Simulation summary

Compound, Case, Theory, Remark, Result
amorphous InGaZnO4 of low density (5.24 g/cm³), "In atom (with a share of the trapped electrons; neighbours O at 2.10, 2.19, 2.34 and 2.63 Å; nearest metal Zn at 2.86 Å; 2.0 Å from the defect) at an O vacancy holding one H (charge -1; as H on metal; the missing O was bonded to 1 In, 2 Ga and 1 Zn; nearest metals Zn at 1.6 Å, In at 2.0 Å, Ga at 2.3 Å, In at 3.2 Å and Ga at 3.4 Å)", r²SCAN, "a learned potential made the glass; it may ionize in a larger cell; metals trap two of the electrons, and in HSE06 such forms are almost never as stable as charge +1", s-electron gain inside the atomic sphere vs. the same atom with no defect 0.17
V_O near the m-HfO2(001)/a-SiO2 interface, "d = 3.5 Å from interface 2 into the monoclinic HfO2 layer, site with 3 Hf nearest neighbours", TASK, one site in one model; the defect moves or rebonds away from this site; a nearby site is lower; a lower state of another sort isn't counted; the same calculation in HSE06 missed its lab check, CTL (+2/+1) relative to the m-HfO2 VBM 3.38 eV
GaAs, "Sb atom occupying a Ga lattice site (Sb_{Ga}), +1 charge state with 1 unpaired e⁻, excluding scattering by free carriers", r²SCAN + T-matrix and Boltzmann transport, this method missed its lab check on dopants that give free carriers; the defect's scattering is probably a little low; leaves out scattering by the defect's spin or reorientation, defect density threshold for 10% suppression of κph at T = 300 K 2.9e+18 per cm³; defect density threshold for 50% suppression of κph at T = 300 K 7.9e+19 per cm³
the reaction Ti(NH2)I* → Ti(NH2)* + I* on N/Ti-terminated TiN(100), -, rev-vdW-DF2, this method missed its lab check; the top lies below the separated reactants or products, "forward barrier Ea,fwd, referenced to the adsorbed reactant 1.30 eV"
a-In–Ga–Zn–O with cation ratio In:Ga:Zn = 1:1:2, "O vacancy (charge +1; the missing O was bonded to 2 In and 2 Zn; nearest metals Zn at 1.9 Å, In at 2.0 Å, In at 2.5 Å, Zn at 3.0 Å and Ga at 3.4 Å)", r²SCAN, not checked against measurements; a learned potential made the glass; this form is never the stable one in HSE06, "standard deviation of the complete electron paramagnetic resonance line shape from hyperfine coupling to indium, gallium and hydrogen nuclei 312.1 mT; rms EPR linewidth ΔB_rms (whole pattern, In, Ga and H hyperfine structure, top-contributing nucleus left out) 19.8 mT; unpaired-spin participation ratio relative to the cell size (about 160 atoms) 0.052"
coincidence interface of Mo(110) with two sheets of graphene, "commensurate 16:22 surface cells, θ = 6.2°, ε(graphene) = -0.1%, -2.6%", r²SCAN, not checked against measurements; an idealized interface; a lower structure may exist, "work of separation for cleavage within the Mo, with its interfacial layer left attached 6.02 J m⁻²"
interstitial H in amorphous Ga-Zn-O with an Ga/Zn atomic ratio of 1/1, "simulation cell of 162 atoms, sample ID 2", DD-PBE0 + transition-state theory with r²SCAN prefactors, "a learned potential made the glass; the activation energy is too high, to judge by measurements", "log10 defect diffusivity (cm²/s), 100 °C, EF at conduction band minimum, trapping at q = -1 -30.4; log10 defect diffusivity (cm²/s), 200 °C, EF at conduction band minimum, trapping at q = -1 -24.3; log10 defect diffusivity (cm²/s), 300 °C, EF at conduction band minimum, trapping at q = -1 -20.3; log10 defect diffusivity (cm²/s), 400 °C, EF at conduction band minimum, trapping at q = -1 -17.4"
"aqueous cleavage of the Sn-O bond of Sn(OH)3-OZn(OH)(H2O)2 (a cluster model of an oxide of In, Ga, Zn or Sn, such as IGZO or ITO) by HCl", "via initial addition of the incoming ligand to the metal, 1 M etchant as a preformed complex, 3 added explicit waters", ωB97M-V/SMD//B3LYP-D4, "this method missed its lab check; the metal has fewer neighbors than in many solids, so may react far more easily than its film; the metal may hold too few waters; ωB97M-V's barriers on metals are below measured ones; forms with a further bridge, which can be much lower, were left out", ΔG‡ at 25 °C (maximum rise in G from the reactants or any prior minimum) 63.2 kJ mol⁻¹; log10 of the per-bond transition state theory rate in s⁻¹ at 25 °C with 1 M preformed etchant complex 1.7
bare (001) surface of C54-TiSi2, "surface Si atom (bonded to H, 2 Si and 4 Ti; level with the adsorbate-free surface's top heavy atom) beside reacted SiHMe3 (split into C3H9Si (on Si and Ti) and H (on Si and Ti)), at a coverage of 0.64/nm²", r²SCAN+rVV10, "the thin slab distorts; the surface is metastable, as it has a lower form; other products may be lower", Si–H bond length 1.67 Å; shortest Si-Si bond distance 2.52 Å; longest Si-Si bond distance 2.58 Å; minimum Si–Ti bond length 2.61 Å; longest Si-Ti bond distance 2.98 Å
bare Mo(110), "surface Mo atom (bonded to H and 10 Mo; level with the adsorbate-free surface's top heavy atom; one of 4 alike) beside reacted C2H4 (split into C2H2 (on Mo) and 2 × H (on Mo)), coverage 0.89 per nm²", r²SCAN+rVV10, other products may be lower, Mo–H bond length 2.06 Å; shortest Mo-Mo bond distance 2.63 Å; longest Mo-Mo bond distance 3.18 Å
"Si(100)-(2×1), with one Cl on each dimer atom", "etch step (*Si)2(*SiCl)Si• + FNO(g) → (*Si)2(*SiCl)SiF + NO(g) (the dangling bond taking F from FNO), 1.18 nm² cell", r²SCAN+rVV10, this method missed its lab check on barriers; no saddle was found; semilocal DFT tends to lower or remove radicals' barriers, "reaction barrier relative to the initial structure of the pathway 0.00 eV; overall Ea (max. rise from any state to a later one, incl. desorption) 0.11 eV"
the aqueous oxidation of the Si-Si bond of SiH2(SiH3)-SiH3 (a cluster model of silicon) by HOCl, "3 further explicit waters, etchant at 1 mol/L, one-step oxidation", ωB97M-V/C-PCM//B3LYP-D4, this method missed its lab check, "Gibbs free energy of the reactant complex relative to the separated reactants at 25 °C 34.7 kJ mol⁻¹; Gibbs energy of the transition state relative to the separated reactants (2 Si-O bonds form, Si-Si breaks, O-Cl breaks and 2 H transfers, 25 °C) 124.2 kJ/mol; product-complex free energy at 25 °C, referenced to the free reactants -392.4 kJ mol⁻¹"
CH2CHCCH2* → CH2CHCCH* + H* on Rh(211), -, harmonic transition-state theory on RPBE//rev-vdW-DF2, -, log10(kf/s⁻¹) at 200 °C 9.8; log10(kf/s⁻¹) at 300 °C 10.4; log10(kf/s⁻¹) at 400 °C 10.8; base-10 logarithm of the per-site reverse rate constant in s⁻¹ at 300 °C and unit coverages 5.6
4H-SiC, "Hg atom occupying a Si lattice site (Hg_{Si}), energetically preferred configuration in each charge state", DD-r²SCAN, not checked against measurements, "ΔV_rel (q = -2, EF = EV) 12.4 Å³; defect relaxation volume in charge state -2 at EF = E_CBM 11.4 Å³; formation energy shift per percent of tensile biaxial (001) strain, q = -2, at EF = EV -259 meV/%; strain coefficient of the formation energy for uniaxial stress along [100], tension positive, charge state q = -2, EF = VBM -103 meV/%"
"dangling bond on a germanium atom with two Ge and one O nearest neighbors, in the vicinity of the Al2O3/Ge(001) interface", "0.9 Å into the Ge from interface 1, the upper (001) face of Ge against Al2O3, total charge +1, reaction: Ge-H + H on an anion → bare Ge + H2", r²SCAN, one path at one site in one model; only H's modes are counted; not checked against measurements, "ZPE(TS) − ZPE(initial state), H isotope -0.147 eV; ΔZPE of the forward barrier for D -0.104 eV; change in reverse barrier height due to zero-point energy, H case 0.013 eV; ΔZPE‡_rev (D) 0.009 eV; zero-point energy contribution to ΔE of reaction, with hydrogen -0.160 eV; reaction ZPE change, products minus reactants, with D -0.113 eV"
pristine Cu(111), "surface Cu atom (bonded to 9 Cu, and to O of the adsorbate; 0.1 Å above the adsorbate-free surface's top heavy atom) beside intact adsorbed MeSO3H, at a coverage of 1.14/nm²", r²SCAN on r²SCAN+rVV10 geometries, -, "Bader charge on Cu in the ground state 0.17 e; QTAIM charge of Cu in the presence of the core hole, including the hole's charge 0.67 e"
amorphous Al2O3 with 7.2 OH/nm², "reaction [C4H10N]* + MoO2Cl2 → Cl* + [C4H10N]MoO2Cl at a full inhibitor layer of butylamine (bound by BuNH2 + OH* → C4H10N* + H2O; 3.6 per nm²), 10 Pa gas pressure, 1.11 nm² cell", transition-state theory on optB88-vdW//r²SCAN+rVV10, "not checked against measurements; from a constrained structure, not a true saddle; one patch of a glass that a learned potential made; the separated products may be too high; the slab has a lower form; with estimated vibrations", "log10 of the site-normalized net reaction rate in s⁻¹ at 250 °C, with competing channels neglected -6.2; log10 of the site-normalized net reaction rate in s⁻¹ at 400 °C, with competing channels neglected -5.0; log10 of the site-normalized net reaction rate in s⁻¹ at 550 °C, with competing channels neglected -4.2"
GaP, "Au atom occupying a Ga lattice site (Au_{Ga}), total magnetic moment 1 μB for q = -1 and 0 μB for q = -2", DD-r²SCAN, such values missed their lab check, classical (Franck-Condon) emission energy for radiative electron capture at charge -1 1.14 eV; vertical absorption energy for exciting an electron from the defect at charge -2 to the conduction band 1.43 eV; vertical photoluminescence energy for hole capture at charge -2 0.93 eV; Franck-Condon photoionization energy for hole release from charge -1 1.22 eV
amorphous In-Ga-Zn oxide (In:Ga:Zn = 2:1:1), "O atom (bonded to 3 In and 1 Ga; 2.92 Å from the defect) at an O vacancy (charge +2; the missing O was bonded to 2 In and 1 Ga; nearest metals In at 2.2 Å, Ga at 2.9 Å, Zn at 3.2 Å, In at 3.4 Å and Ga at 3.8 Å)", r²SCAN, "not checked against measurements; a learned potential made the glass; without the cell's charged background, about 0.2 eV higher per unit of positive charge; with the core hole its sign may differ", O 1s BE shift (initial state only) vs. mean O BE of the defect-free film 0.43 eV; defect-induced initial-state shift in the O 1s binding energy of the same atom 0.04 eV
OH adsorbate on Al-terminated γ-TiAl (110), -, r²SCAN+rVV10//rev-vdW-DF2, the same calculation in rev-vdW-DF2 missed its lab check; the slab's lower magnetic state isn't used, ΔEf [H2O(g)/H2(g) reference] -1.33 eV
gaseous SnH3(SMe), name: trihydrido(methanethiolato)tin, PBE0-D3(BJ)//ωB97X-D3(BJ), not checked against measurements, vertical ionization energy 8.77 eV; adiabatic ionization potential 8.45 eV; EA_ad 0.26 eV; anion vertical electron detachment energy (VEDE) 1.55 eV
alpha-quartz SiO2, "interstitial C (C_{i}), charge -1, spin 1/2, about C1 symmetry, nucleus: O with 2 Si at 1.60 to 1.63 Å, 2.83 Å from the atom with the most spin", PBEsol on HSE06 geometries, -, ¹⁷O isotropic hyperfine coupling constant -10.8 MHz; b(¹⁷O) in A∥ = a + 2b -2.09 MHz; nuclear quadrupole coupling constant of ¹⁷O -4.72 MHz; spin density integrated over the atom's Voronoi cell 0.016 electrons
bare W(110) surface, "reaction Ru(EtCp)2 → Ru(EtCp)* + EtCp* (Ru(EtCp)2 = bis(ethylcyclopentadienyl)ruthenium) at a full inhibitor layer of acetic acid (bound by AcOH → C2H3O2* + ½ H2; 7.4 per nm²), less one molecule per cell,, 10 Pa gas pressure, 1.48 nm² cell", transition-state theory on optB88-vdW//r²SCAN+rVV10, "not checked against measurements; from a constrained structure, not a true saddle; the inhibitors move aside, over an unknown barrier; with estimated vibrations", "log k (base 10, k in s⁻¹) for the surface reaction from the adsorbed state at 250 °C -76.3"
gas-phase dissociative electron attachment e⁻ + EtSH → CH2SH + CH3⁻, parent molecule: ethanethiol, B2GP-PLYP-D3(BJ)//ωB97X-D3(BJ), not checked against measurements, "Eth (thermochemical, 0 K) 3.50 eV"